alpha-quartz GeO2 (P3121), F on O's site next to a vacancy of O, charge 0, spin 1/2, about C1 symmetry, nucleus: O with 2 Ge at 1.73 to 1.78 Å, 1.78 Å from the atom with the most spin, the higher in isotropic coupling's size of 2 such; PBEsol on HSE06 geometries (remark: this charge is never the stable one); isotropic part of the ¹⁷O hyperfine tensor: -57.0 MHz; ¹⁷O dipolar hyperfine coupling T (A∥ = a_iso + 2T): -12.4 MHz; oxygen-17 quadrupole coupling constant (QCC): -6.92 MHz; spin density integrated over the atom's Voronoi cell: 0.080 electrons
α-aluminum oxide, oxygen self-interstitial next to an yttrium-on-aluminum substitution, charge +2, spin 1, about C1 symmetry, nucleus: O with 3 Al at 1.80 to 1.89 Å and 1 Y at 2.21 Å, 2.16 Å from the atom with the most spin; DD-PBE0 on HSE06 geometries; isotropic part of the ¹⁷O hyperfine tensor: -27.0 MHz; ¹⁷O dipolar hyperfine coupling T (A∥ = a_iso + 2T): -18.1 MHz; oxygen-17 quadrupole coupling constant (QCC): 2.97 MHz; spin density integrated over the atom's Voronoi cell: 0.207 electrons
monoclinic HfO2 (P21/c), Al on Hf's site next to W on Hf's site, charge -2, spin 3/2, about C1 symmetry, nucleus: O with 2 Hf at 2.04 to 2.13 Å and 1 W at 2.16 Å, 2.16 Å from the atom with the most spin; DD-PBE0 on HSE06 geometries; isotropic part of the ¹⁷O hyperfine tensor: 2.59 MHz; ¹⁷O dipolar hyperfine coupling T (A∥ = a_iso + 2T): 1.14 MHz; oxygen-17 quadrupole coupling constant (QCC): -2.39 MHz; spin density integrated over the atom's Voronoi cell: 0.071 electrons
monoclinic ZrO2 (P21/c), Ca on Zr's site next to F on O's site, charge 0, spin 1/2, on the O site with 3 Zr at a mean 2.09 Å, about C1 symmetry, nucleus: O with 2 Zr at 2.06 to 2.14 Å, 1 O at 2.13 Å and 1 Ca at 2.36 Å, with the most spin; DD-PBE0 on HSE06 geometries (remark: this charge is never the stable one); isotropic part of the ¹⁷O hyperfine tensor: -43.4 MHz; ¹⁷O dipolar hyperfine coupling T (A∥ = a_iso + 2T): -94.9 MHz; oxygen-17 quadrupole coupling constant (QCC): -10.4 MHz; spin density integrated over the atom's Voronoi cell: 0.601 electrons
zincite (zinc oxide), tin-on-zinc substitution next to a copper-on-zinc substitution, charge +2, spin 1/2, about C1 symmetry, nucleus: O with 1 Cu at 1.91 Å and 3 Zn at 1.97 to 2.00 Å, 1.91 Å from the atom with the most spin; DD-PBE0 on HSE06 geometries; isotropic part of the ¹⁷O hyperfine tensor: -37.0 MHz; ¹⁷O dipolar hyperfine coupling T (A∥ = a_iso + 2T): -16.4 MHz; oxygen-17 quadrupole coupling constant (QCC): -2.06 MHz; spin density integrated over the atom's Voronoi cell: 0.092 electrons
HZO (Pc), oxygen vacancy next to a tungsten-on-hafnium substitution, polar orthorhombic phase, Hf and Zr in alternate (001) planes, charge +3, spin 1/2, on the O site with 2 Hf and 2 Zr at a mean 2.19 Å, about C1 symmetry, nucleus: O with 1 W at 1.95 Å, 2 Zr at 2.12 to 2.32 Å and 1 Hf at 2.64 Å, 1.95 Å from the atom with the most spin; DD-PBE0 on HSE06 geometries; isotropic part of the ¹⁷O hyperfine tensor: 0.73 MHz; ¹⁷O dipolar hyperfine coupling T (A∥ = a_iso + 2T): -7.68 MHz; oxygen-17 quadrupole coupling constant (QCC): 2.13 MHz; spin density integrated over the atom's Voronoi cell: 0.055 electrons
IGZO (P2/m), tungsten-on-indium substitution, Ga and Zn ordered in rows, charge +2, spin 1/2, on the In site with 6 O at a mean 2.19 Å, about Ci symmetry, nucleus: O with 1 Ga at 2.03 Å, 1 W at 2.04 Å and 2 In at 2.29 to 2.30 Å, 2.04 Å from the atom with the most spin, mean of 2 alike; DD-PBE0 on HSE06 geometries (remark: sensitive to the k-mesh); isotropic part of the ¹⁷O hyperfine tensor: -1.54 MHz; ¹⁷O dipolar hyperfine coupling T (A∥ = a_iso + 2T): -4.02 MHz; oxygen-17 quadrupole coupling constant (QCC): 1.43 MHz; spin density integrated over the atom's Voronoi cell: 0.037 electrons
β-gallium(III) oxide (C2/m), zirconium-on-gallium substitution next to an iron-on-gallium substitution, charge +1, spin 5/2, on the Ga site with 6 O at a mean 2.00 Å and the Ga site with 6 O at a mean 2.00 Å, about C1 symmetry, nucleus: O with 2 Ga at 1.84 Å and 1 Fe at 1.96 Å, 1.96 Å from the atom with the most spin; PBEsol on HSE06 geometries; isotropic part of the ¹⁷O hyperfine tensor: -16.5 MHz; ¹⁷O dipolar hyperfine coupling T (A∥ = a_iso + 2T): -1.31 MHz; oxygen-17 quadrupole coupling constant (QCC): 5.49 MHz; spin density integrated over the atom's Voronoi cell: 0.151 electrons
low quartz (silica), phosphorus-on-silicon substitution next to a gallium-on-silicon substitution, charge +1, spin 1/2, about C1 symmetry, nucleus: O with 2 Si at 1.60 to 1.64 Å, 2.51 Å from the atom with the most spin; DD-PBE0 on HSE06 geometries (remark: HSE06, which gave the structure, may spread the hole too far); isotropic part of the ¹⁷O hyperfine tensor: -15.7 MHz; ¹⁷O dipolar hyperfine coupling T (A∥ = a_iso + 2T): -9.27 MHz; oxygen-17 quadrupole coupling constant (QCC): -5.23 MHz; spin density integrated over the atom's Voronoi cell: 0.047 electrons
hexagonal La2O3 (P-3m1), N on O's site next to a vacancy of La, charge -3, spin 1/2, on the O site with 6 La at a mean 2.73 Å, about C1 symmetry, nucleus: O with 3 La at 2.28 to 2.31 Å, 3.44 Å from the atom with the most spin, mean of 2 alike; r2SCAN on HSE06 geometries (remark: in a test radical the isotropic part was over 25% off the all-electron value); isotropic part of the ¹⁷O hyperfine tensor: -2.80 MHz; ¹⁷O dipolar hyperfine coupling T (A∥ = a_iso + 2T): -1.81 MHz
zircon-type hafnium silicate, boron-on-silicon substitution next to an aluminum-on-silicon substitution, charge -1, spin 1/2, about Cs symmetry, nucleus: O with 1 B at 1.45 Å and 2 Hf at 2.13 to 2.25 Å, 2.5 Å from the atom with the most spin, mean of 2 alike; HSE06 hybrid DFT; isotropic part of the ¹⁷O hyperfine tensor: -3.79 MHz; ¹⁷O dipolar hyperfine coupling T (A∥ = a_iso + 2T): -7.87 MHz; oxygen-17 quadrupole coupling constant (QCC): -4.07 MHz; asymmetry parameter of the electric-field-gradient (EFG) tensor: 0.50; spin density integrated over the atom's Voronoi cell: 0.043 electrons; local s-channel spin population (PAW-sphere projection): 0.001 electrons
periclase (magnesium oxide), scandium-on-magnesium substitution, charge 0, spin 1/2, about D4h symmetry, nucleus: O with 5 Mg at 2.02 to 2.11 Å and 1 Sc at 2.21 Å, 2.21 Å from the atom with the most spin, mean of 4 alike; PBEsol on HSE06 geometries (remark: not a gapped ground state in this method); isotropic part of the ¹⁷O hyperfine tensor: -17.1 MHz; ¹⁷O dipolar hyperfine coupling T (A∥ = a_iso + 2T): -2.41 MHz; oxygen-17 quadrupole coupling constant (QCC): -0.33 MHz; spin density integrated over the atom's Voronoi cell: 0.024 electrons